Computed values

Calculations on rhombohedral Nb2Ta3C5 [R3m, #160] with PET-OMAD-S (machine-learned potential) yield a lowest optical phonon at the zone centre (negative if imaginary) of 62.71 cm⁻¹.
With MACE-MPA-0 (machine-learned potential), we obtain for tetragonal AuSbZr2O6 [P4/mmm, #123] a lowest optical phonon at the zone centre (negative if imaginary) of -232.2 cm⁻¹.
With DFT (PBE), we obtain for cubic Na2CdGe [F-43m, #216] a lowest optical phonon at the zone centre (negative if imaginary) of 98.75 cm⁻¹.
With MACE-MPA-0 (machine-learned potential), we obtain for monoclinic PbWO5 [Pm, #6] a lowest optical phonon at the zone centre (negative if imaginary) of 36.62 cm⁻¹.
With EAM (force field), we obtain for monoclinic Au3Fe [C2/m, #12] a lowest optical phonon at the zone centre (negative if imaginary) of 62.50 cm⁻¹.
Calculations on tetragonal HgZnSiTe4 [I-4, #82] with PET-OMAD-S (machine-learned potential) yield a lowest optical phonon at the zone centre (negative if imaginary) of 37.78 cm⁻¹.
With DFT (PBEsol), we obtain for trigonal Na2SeO [P31m, #157] a lowest optical phonon at the zone centre (negative if imaginary) of -65.25 cm⁻¹.
Calculations on R8 Si [R-3] (at 7.5 GPa) with DFT (PBE) yield a lowest optical phonon at the zone centre (negative if imaginary) of 109.4 cm⁻¹.
With DFT (PBEsol), we obtain for cubic NaSr2O6Br [Fm-3m, #225] a lowest optical phonon at the zone centre (negative if imaginary) of -110.9 cm⁻¹.
Calculations on GaB2As3 [Imm2] (+1% biaxial strain in the (001) plane) with r2SCAN meta-GGA yield a lowest optical phonon at the zone centre (negative if imaginary) of 111.7 cm⁻¹.
With r2SCAN meta-GGA, we obtain for an ultrathin sheet of In3GaSe3S (biaxial strain ε∥ = -1.5%) a lowest optical phonon at the zone centre (negative if imaginary) of 44.08 cm⁻¹.
Calculations on orthorhombic ScNbH2 [Pmmm, #47] (uniaxial strain ε = +0.8% along [100]) with DFT (PBEsol) yield a lowest optical phonon at the zone centre (negative if imaginary) of 140.1 cm⁻¹.
With PET-OMAD-S (machine-learned potential), we obtain for tetragonal Pt2NCl [P-4m2, #115] a lowest optical phonon at the zone centre (negative if imaginary) of 104.8 cm⁻¹.
Calculations on δ2-MoN with DFT (PBE) yield a lowest optical phonon at the zone centre (negative if imaginary) of 126.9 cm⁻¹.
With PET-OMAD-S (machine-learned potential), we obtain for 2H-CuGaO2 [P6_3/mmc, #194] a lowest optical phonon at the zone centre (negative if imaginary) of 45.05 cm⁻¹.
With PBE+D3(BJ), we obtain for trigonal HfSSe [P3m1, #156] (uniaxial strain ∥ [0001]: +4.5%, transverse dimensions constant) a lowest optical phonon at the zone centre (negative if imaginary) of 105.0 cm⁻¹.
Experiment gives Si3N4 (amorphous) an electronic permittivity of 3.8 and a refractive index of 2 (transparent range). With DFT (PBEsol), we obtain for gamma-Si3N4 a lowest optical phonon at the zone centre (negative if imaginary) of 309.2 cm⁻¹, a mean electronic relative permittivity of 5.314, a long-wavelength refractive index (mean over directions) of 2.305 and a birefringence (extraordinary less ordinary index) of 0.000.
Calculations on trigonal SiGe [P3m1, #156] (under 2 GPa pressure) with MACE-MPA-0 (machine-learned potential) yield a lowest optical phonon at the zone centre (negative if imaginary) of 61.58 cm⁻¹.
Calculations on tetragonal GeSi5 [I-4m2, #119] with DFT-LDA yield a lowest optical phonon at the zone centre (negative if imaginary) of 114.1 cm⁻¹.
With DFT-LDA, we obtain for BiPb2TaO6 [Fm-3m] a lowest optical phonon at the zone centre (negative if imaginary) of -228.3 cm⁻¹.
Calculations on monoclinic In3GaN4 [Cm, #8] with PET-OMat-S (machine-learned potential) yield a lowest optical phonon at the zone centre (negative if imaginary) of 88.46 cm⁻¹.
With DFT (PBE), we obtain for orthorhombic AgAuBi2 [Immm, #71] a lowest optical phonon at the zone centre (negative if imaginary) of 23.86 cm⁻¹.
With DFT (PBEsol), we obtain for wurtzite CdTe [P6_3mc, #186] a lowest optical phonon at the zone centre (negative if imaginary) of 26.97 cm⁻¹.
With DFT-LDA, we obtain for CdI2-type MgBr2 [P-3m1] (+0.5% biaxial strain in the (0001) plane) (remark: doubtful) a lowest optical phonon at the zone centre (negative if imaginary) of 101.5 cm⁻¹.